Computed values

r2SCAN-D4//ωB97X-D3(BJ) predicts that electron-impact polar dissociation of Sb(SiH3) gas to Sb⁻ + SiH3⁺ (remark: not checked against measurements) has a thermochemical threshold energy at 0 K of 9.42 eV.
RPBE//rev-vdW-DF2 gives the H-elimination step cyclo[C(CH2)CHCHCHCH]* → cyclo[C(CH)CHCHCHCH]* + H* on an Rh(211) slab an activation barrier from the adsorbed reactant of 0.86 eV and an energy of the transition state relative to the gas-phase reactant of -1.19 eV.
r2SCAN ΔSCF on r2SCAN+rVV10 geometries predicts that a surface Zn atom (bonded to 5 O; 1.0 Å below the adsorbate-free surface's top heavy atom; one of 2 alike) beside the adsorbed product of the step OH* + aniline → NHPh* + H2O on hydroxyl-covered wurtzite-type ZnO(0001) bearing 5.6 bridge-bonded OH groups per square nanometer (surface concentration Γ = 0.92 nm⁻²) (remark: the slab has an unscreened polarization field; the product may have lower forms) has a final-state (screening) part of the Zn 2p3/2 shift (relative to the substrate's own line) of 0.53 eV.
LAK on r2SCAN geometries gives a Ga atom (bonded to 6 O at 1.92 to 2.06 Å) in amorphous InGaO_x (In/Ga = 1/5) (quenched structure 2, no defects) (remark: such values missed their lab check; a learned potential made the glass) a quadrupole coupling C_Q of ⁷¹Ga of 10.3 MHz.
HSE06-D3(BJ)//r2SCAN+rVV10 predicts that the reaction O-H* + Sn(tBu)(NMe2)3 → O-Sn(tBu)(NMe2)2* + HNMe2 (first ligand exchange) on SiO2(101) surface (α-cristobalite) bearing 4.9 OH/nm² as single silanols (1.63 nm² surface cell) (remark: r2SCAN+rVV10 missed its lab check on barriers; no saddle was found; the barrier from the intact adsorbed state is unknown) has an overall barrier (largest rise from any state to a later one, desorption included) of 0.27 eV.
rev-vdW-DF2 predicts that SiCl2N(CH3)2* → N(CH3)2* + SiCl2* on Si-terminated tetragonal MoSi2(112) (remark: this method missed its lab check) has an activation barrier from the adsorbed reactant of 0.39 eV.
rev-vdW-DF2 predicts that C2H4 on the (111) surface of copper (remark: this method missed its lab check on binding energies) has a harmonic free energy of adsorption at 10 Pa (200 °C) of 0.70 eV, a harmonic free energy of adsorption at 10 Pa (300 °C) of 0.92 eV and a harmonic free energy of adsorption at 10 Pa (400 °C) of 1.14 eV.
transition-state theory on r2SCAN+rVV10 gives the reaction butanal → C4H7O* + H* (by C-H scission) on Cu2O(100) with 5.6 bridging OH per nm² (a model of copper's native oxide) (1.43 nm² cell, gas at 10 Pa) (remark: this method missed its lab check on sticking probabilities; with estimated vibrations) a log10 of the prefactor of the reaction from the adsorbed state in s⁻¹ (250 °C) of 11.7 and a log10 of the rate constant of the reaction from the adsorbed state in s⁻¹ (250 °C) of -1.6.
r2SCAN meta-GGA gives the N-for-O substitution in amorphous In-Zn oxide with 1 In to every 3 Zn (charge 0, with N bonded to Zn at 1.92 Å, Zn at 1.98 Å, Zn at 1.99 Å, In at 2.14 Å) (remark: a learned potential made the glass) a Bader charge of that N of -1.20 e.
LAK on r2SCAN geometries gives an In atom (bonded to 6 O at 2.13 to 2.39 Å) in amorphous InZnO_x (In/Zn = 5/1) (quenched structure 2, no defects) (remark: such values missed their lab check, which had only other elements; a learned potential made the glass) a quadrupole coupling C_Q of ¹¹⁵In of 221 MHz.
rev-vdW-DF2 gives CHC adsorbed on the Si-precovered (16.2 nm⁻²), Co/Si-terminated (100) surface of CoSi (surface cell area 1.17 nm²) (remark: the surface itself rearranges; the layer rearranges into a lower form than its reference; the layer is metastable) a net Bader charge on the adsorbate of -2.76 e, a work function change on adsorption of 0.15 eV and a highest harmonic wavenumber of the adsorbate of 2955 cm-1.
RPBE + harmonic transition-state theory on rescaled rev-vdW-DF2 geometries and vibrations predicts that inward diffusive transport of O at the mixed Ni–Si termination of NiSi(111) (axes b < a < c, the most weakly bound atom of an adsorbed layer of 5.2 O atoms/nm² (4 per cell), with the others left on the surface, from its most stable site on the surface to that up to 2.15 Å deep) (remark: not checked against measurements; the layer reconstructs the surface, and other reconstructions may be lower; rough, as the saddle is mainly a motion of other atoms; the saddle leads to a state with a displaced host atom) has a log10 of the rate constant in s⁻¹ (200 °C) of -11.0, a log10 of the rate constant in s⁻¹ (300 °C) of -6.8 and a log10 of the rate constant in s⁻¹ (400 °C) of -3.8.
rev-vdW-DF2 predicts that SiH3SiH2SiH2/C54-TiSi2(111) (Si-terminated) has a shortest bond from adsorbate Si to surface Si of 2.38 Å, a shortest bond from adsorbate Si to surface Ti of 2.79 Å, a shortest bond from adsorbate H to surface Si of 1.83 Å, a shortest bond from adsorbate H to surface Ti of 1.85 Å, a longest Si-H bond length within the adsorbate of 1.80 Å and a longest Si-Si bond length within the adsorbate of 2.36 Å.
r2SCAN+rVV10 gives one Kr atom in organosilicate glass (SiCOH) with 25% of its bridges as Si-CH2-Si (Si32C16O48H32 model) (migration saddle point at a single cell's bottleneck, within a ring of 8 Si, 3 C and 5 O, nearest atom of the unperturbed glass 1.83 Å from the center, Kr–H the shortest contact at 2.37 Å) (remark: the glass is a bond-switching model) a harmonic wavenumber of the guest with the glass held still (highest mode) of 150 cm-1 and a harmonic wavenumber of the guest with the glass held still (2nd highest mode) of 110 cm-1.
r2SCAN meta-GGA gives V_O with 2 N substituting for 2 adjacent O, near the amorphous Al2O3/amorphous InGaZnO4 interface (5.1 Å from interface 1 on the amorphous Al2O3 side) (remark: one site in one model; the glass itself may hold the carrier; includes a wider rearrangement of the stack; the same calculation in HSE06 missed its lab check) a transition level above valence band of amorphous InGaZnO4 (+3/+2) of 0.98 eV.
ωB97M-V//ωB97X-D3(BJ) gives the gas-phase dissociative electron attachment e⁻ + ScCl2(SMe) → ScCl2 + SMe⁻ (remark: not checked against measurements; unsure, as CCSD(T) disagrees) a thermochemical threshold energy at 0 K of 1.81 eV.